Calculated properties

Crystal; Space group; Case; experiment; Functional; Theoretical band gap [eV]
Hf2InC MAX phase; -; pressurized to 8 GPa; Hf2InC (211 MAX phase, P63/mmc) at ambient pressure: band gap 0 eV (a metal, no gap); DFT-r2SCAN; 0.00
Fr4Na4Te3Se; I4mm; +3% uniaxial strain parallel to [110]; -; DFT-HSE06; 2.36